Simulation summary

- SiH3SiH2 on Cl/Rh(111) at an Cl precoverage of 6.0 atoms/nm², surface cell area 1.01 nm²: r²SCAN+rVV10//rev-vdW-DF2 (remark: the same calculation in rev-vdW-DF2 missed its lab check on clean surfaces; a bond is so stretched that an adsorbate may be little more than its pieces; an adsorbed state may be short-lived; the slab's lower magnetic state isn't used) formation energy with SiH4(g) and H2(g) as reference states -3.33 eV
- amorphous Si3N4, reaction Si-N + H2S → Si-SH + H-N of one molecule with one Si-N bond, at one 1.78 Å bond picked for a low transition state, with the attacked Si bonded to 4 N, and the leaving N to 3 Si at angles of 108° and 112° to the bond: r²SCAN+rVV10 (remark: a learned potential made the glass; other bonds change too; the molecule splits at another bond first; the attacked bond doesn't fully break) zero-point contribution to the energy of reaction (referenced to the isolated molecule and pristine glass) 0.21 eV
- amorphous-phase Ga2O3, Ga atom (bonded to 4 O and 1 H; to 5 O without the defect; 1.93 Å from the defect) at an O vacancy holding one H (charge +1; as H on metal; the missing O was bonded to 3 Ga; nearest metals Ga at 1.8 Å, Ga at 2.0 Å, Ga at 2.9 Å, Ga at 3.0 Å and Ga at 3.4 Å): HSE06 on r²SCAN geometries (remark: such values missed their lab check; a learned potential made the glass) ⁷¹Ga quadrupolar coupling constant C_Q 21.6 MHz
- amorphous InGaZnO4 quenched at 270 K/ps, Zn atom (bonded to 5 O; to 4 O without the defect; 3.49 Å from the defect) at interstitial H (charge -1; as a hydroxyl; nearest metals Zn at 2.5 Å, Ga at 2.8 Å, In at 2.9 Å, Zn at 3.0 Å and Ga at 3.1 Å): DFT-r2SCAN (remark: such values missed their lab check; a learned potential made the glass; metals trap two of the electrons, and in HSE06 such forms are almost never as stable as charge +1; includes a lasting rearrangement of the glass) nuclear quadrupole coupling constant C_Q of ⁶⁷Zn -19.0 MHz, η_Q 0.15
- amorphous indium gallium zinc oxide with an atomic ratio of In:Ga:Zn = 3:1:1, O atom (bonded to 3 In and 1 Ga at 1.87 to 2.32 Å), defect-free, melt-quenched sample 2: HSE06 on r²SCAN geometries (remark: such values missed their lab check; a learned potential made the glass) ¹⁷O NMR quadrupolar coupling parameter C_Q 2.77 MHz
- MoF6* → MoF5* + F* on Mo(110) precovered with 5.3 H/nm², surface cell area 1.12 nm²: harmonic transition-state theory on rev-vdW-DF2 (remark: this method missed its lab check on clean surfaces' barriers; DFT didn't follow the whole path; the saddle is mainly another motion than the bond's breaking; may be too fast, as any rise to the separated fragments isn't counted; further bonds break past the saddle) log10 of the forward rate constant in s⁻¹ at 200 °C 8.1, log10 of the forward rate constant in s⁻¹ at 300 °C 8.8, log10 of the forward rate constant in s⁻¹ at 400 °C 9.3
- wurtzite ZnO [P63mc], As on Zn's site, charge +2, spin 1/2, about C3v symmetry, nucleus: Zn with 4 O at 1.96 to 2.03 Å, 5.13 Å from the atom with the most spin: DFT-HSE06 (remark: this charge is never the stable one; the isotropic part lacks core polarization) ⁶⁷Zn Fermi contact parameter a 3.08 MHz, axial component (A∥ − A_iso)/2 of the ⁶⁷Zn hyperfine tensor 0.22 MHz
- unsupported 4-cation-layer ZrO2 (110) slab cleaved from the tetragonal P42/nmc phase, Miller indices referred to a 3.6 × 3.6 × 5.2 Å cell, clean surface, symmetry-constrained: r²SCAN+rVV10 (remark: not checked against measurements; keeps its phase only while its symmetry is held) average surface M–O_2c bond length 2.05 Å, average Bader charge on surface O atoms bonded to 2 cations -1.27 e, average surface M–O_3c bond length 2.14 Å, average Bader charge on surface O atoms bonded to 3 cations -1.35 e